Computed values

Task: estimate the r2SCAN+rVV10 result for Rh_5/MgO(100) (clean surface) (before reaction with the surface) (remark: this method missed its lab check; the flat form isn't level).
Answer: energy of the heaped or upright form less the flat-lying form -1.67 eV

Q: What does r2SCAN+rVV10 give for polar orthorhombic (Pca21) Hf0.5Zr0.5O2 with W on 6.25% of the cation sites and compensating vacancies on 3.12% of the cation sites (stress-free, one quasi-random Zr15Hf14W2O64 cell, uniform polarization reversal with oxygen crossing the cation planes, through Pbcm)?
A: The mean displacement of the anion sublattice relative to the cation sublattice is 0.682 Å and the effective charge per anion over the polarization reversal path is -2.05 e.

Task: estimate the B2GP-PLYP-D3(BJ)//ωB97X-D3(BJ) result for gaseous Ti(C5Me5)(OMe)2⁻ (singlet, anion of: dimethoxo(pentamethylcyclopentadienyl)titanium) (remark: a ground state's spin is unsure; more diffuse functions might bind the anion more; the ion is at best metastable).
Answer: singlet–triplet electronic energy gap (E<sub>T</sub> − E<sub>S</sub>) 0.23 eV

Task: estimate the ωB97X-D3(BJ) result for the initial complex of TiF<sub>4</sub> with Al(CH<sub>3</sub>)<sub>2</sub>Cl on the gas-phase ligand-exchange pathway to TiClF<sub>3</sub> + Al(CH<sub>3</sub>)<sub>2</sub>F (in the singlet electronic state).
Answer: titanium–fluorine distance for the bond that the reaction cleaves 2.03 Å, Ti-F Mayer bond order (bond broken by the reaction) 0.36, aluminum–chlorine distance for the bond that the reaction cleaves 2.11 Å, Al-Cl Mayer bond order (bond broken by the reaction) 1.18, r(Ti–Cl) for the bond made in the reaction 4.25 Å and Mayer bond order for the titanium–chlorine bond established in the course of the reaction 0.00

Task: estimate the PBEsol on r2SCAN+rVV10 geometries result for a freestanding Hf<sub>0.5</sub>Zr<sub>0.5</sub>O<sub>2</sub> membrane with (100) faces and 6 cation layers, derived from the polar oIII polymorph (Pca2_1) (polar axis c, Hf and Zr in alternate planes, 1×2 cell, bare, doped with 1 Sr for Hf and 1 O vacancy per 51 Å² cell, dopants in the middle layers) (remark: not checked against measurements; its sign can depend on which middle layer the dopants took).
Answer: vacuum-level shift on doping at the face where the level was initially higher minus that at the face where it was initially lower -0.56 eV

Task: estimate the DFT-LDA result for wz-AlN with Hf and compensating vacancies on 6.25% and 2.08% of the cation lattice sites, respectively ((0001) film, +1% biaxial strain, one Al<sub>44</sub>Hf<sub>3</sub>N<sub>48</sub> SQS) (remark: not checked against measurements).
Answer: a-axis length 3.154 Å and lattice parameter c 4.923 Å

Task: estimate the r2SCAN+rVV10 with HSE06 band edges result for a silicon interstitial defect in greenockite (cadmium sulfide) (chemical potentials referenced to the elemental phases) (remark: a lower state may be missing; not checked against measurements).
Answer: ΔH<sub>f</sub> (E<sub>F</sub> = E<sub>VBM</sub> + E<sub>g</sub>/2) 2.22 eV and equilibrium charge state for a mid-gap Fermi level 2 e

Task: estimate the RPBE on rescaled r2SCAN geometries result for a freestanding 1.41 nm thick membrane with (110) surface orientation, made of Nb (niobium) [Im-3m, cubic] (6 monolayers) (remark: this method missed its lab check on elements' work functions).
Answer: electron work function 4.37 eV

Task: estimate the DFT (PBEsol) result for (Zn, O)-codoped rock-salt Al<sub>0.75</sub>Sc<sub>0.25</sub>N with 2.08% of the cations replaced by Zn and 2.08% of the anions by O (cell and ions relaxed to zero stress, single Al<sub>35</sub>Sc<sub>12</sub>ZnN<sub>47</sub>O SQS cell) (remark: the same calculation in r2SCAN+rVV10 missed its lab check).
Answer: energy relative to the wurtzite phase 85.3 meV per formula unit

Task: estimate the rev-vdW-DF2 result for an ordered monolayer of the phosphonic acid C2H7O3P (R-PO(OH)2 → RPO3H* + H*, R = ethyl, H* on a surface anion) on bare anatase TiO2(101) (2.58 molecules per nm², 1 per cell) (remark: not checked against measurements).
Answer: reaction energy per molecule relative to the uncoated surface and gas-phase molecules (negative = favorable) -2.32 eV and reaction energy per unit area relative to the uncoated surface and gas-phase molecules (negative = favorable) -6.0 eV/nm²

Q: What does r2SCAN-D4//ωB97X-D3(BJ) give for the gas-phase ion-pair formation e⁻ + HiPr-amd → CH3CHNC(CH3)NHCH(CH3)2⁺ + CH3⁻ + e⁻ (parent molecule: N,N'-diisopropylacetamidine) (remark: not checked against measurements)?
A: The thermochemical onset at 0 K is 8.22 eV.

Q: What does r2SCAN-D4//ωB97X-D3(BJ) give for the gas-phase dissociative electron attachment e⁻ + AsH2(NEt2) → AsH(NEt2) + H⁻ (remark: not checked against measurements)?
A: The thermochemical onset at 0 K is 2.01 eV.